compound, symmetry, case, method, remark, l = 1 component of the spin population in the atom's PAW sphere [electrons]
monoclinic HfO2, "P2_1/c, #14", "W at the Hf position (W_Hf), charge -2, spin 1, about C1 symmetry, nucleus: O with 2 Hf at 2.00 to 2.09 Å and 1 W at 2.03 Å, 2.03 Å from the atom with the most spin", hybrid DFT (HSE06), this charge is never the stable one, 0.018